formula	space group	system	method	remark	result
Nb5Ge3	I4/mcm, no. 140	r2SCAN-relaxed structure	r2SCAN+SOC	-	ballistic conductance per area (across the (001) plane) 0.266 ×10¹⁵ S/m²; ballistic conductance per area (across the (100) plane) 0.318 ×10¹⁵ S/m²; ballistic conductance per area (across the (110) plane) 0.325 ×10¹⁵ S/m²; ballistic conductance per area (across the (101) plane) 0.293 ×10¹⁵ S/m²; ballistic conductance per area (across the (111) plane) 0.303 ×10¹⁵ S/m²
MoZn7	Fm-3m	r2SCAN structure	DFT-PBEsol	-	ballistic conductance per area (across the (001) plane) 0.442 ×10¹⁵ S/m²; ballistic conductance per area (across the (110) plane) 0.423 ×10¹⁵ S/m²; ballistic conductance per area (across the (111) plane) 0.417 ×10¹⁵ S/m²
hexagonal TaB2	-	-	LAK	not checked against measurements	ballistic conductance per area (across the (0001) plane) 1.35 ×10¹⁵ S/m²; ballistic conductance per area (across the (10-10) plane) 1.29 ×10¹⁵ S/m²; ballistic conductance per area (across the (11-20) plane) 1.31 ×10¹⁵ S/m²; ballistic conductance per area (across the (10-11) plane) 1.31 ×10¹⁵ S/m²; ballistic conductance per area (mean over all planes) 1.32 ×10¹⁵ S/m²
W2CoB2	Immm	r2SCAN structure, axes a < b < c	DFT-PBEsol	-	ballistic conductance per area (across the (001) plane) 0.553 ×10¹⁵ S/m²; ballistic conductance per area (across the (100) plane) 0.713 ×10¹⁵ S/m²; ballistic conductance per area (across the (010) plane) 0.800 ×10¹⁵ S/m²; ballistic conductance per area (across the (110) plane) 0.733 ×10¹⁵ S/m²; ballistic conductance per area (across the (101) plane) 0.690 ×10¹⁵ S/m²; ballistic conductance per area (across the (011) plane) 0.740 ×10¹⁵ S/m²
Re3N	P-6m2, no. 187	r2SCAN-relaxed structure	r2SCAN+SOC	-	ballistic conductance per area (across the (0001) plane) 0.968 ×10¹⁵ S/m²; ballistic conductance per area (across the (10-10) plane) 0.728 ×10¹⁵ S/m²; ballistic conductance per area (across the (11-20) plane) 0.738 ×10¹⁵ S/m²; ballistic conductance per area (across the (10-11) plane) 0.807 ×10¹⁵ S/m²
half-Heusler BiNiZr	-	r2SCAN-relaxed structure	DFT-PBEsol	-	ballistic conductance per area (across the (001) plane) 0.515 ×10¹⁵ S/m²; ballistic conductance per area (across the (110) plane) 0.579 ×10¹⁵ S/m²; ballistic conductance per area (across the (111) plane) 0.609 ×10¹⁵ S/m²
Heusler InNi2Mg	-	-	LAK	not checked against measurements	ballistic conductance per area (across the (001) plane) 0.940 ×10¹⁵ S/m²; ballistic conductance per area (across the (110) plane) 0.976 ×10¹⁵ S/m²; ballistic conductance per area (across the (111) plane) 1.02 ×10¹⁵ S/m²; ballistic conductance per area (mean over all planes) 0.979 ×10¹⁵ S/m²
Al2Pd5Y	I4/mmm, no. 139	r2SCAN-relaxed structure	DFT-r2SCAN	-	ballistic conductance per area (across the (001) plane) 0.240 ×10¹⁵ S/m²; ballistic conductance per area (across the (100) plane) 0.376 ×10¹⁵ S/m²; ballistic conductance per area (across the (110) plane) 0.423 ×10¹⁵ S/m²; ballistic conductance per area (across the (101) plane) 0.375 ×10¹⁵ S/m²; ballistic conductance per area (across the (111) plane) 0.417 ×10¹⁵ S/m²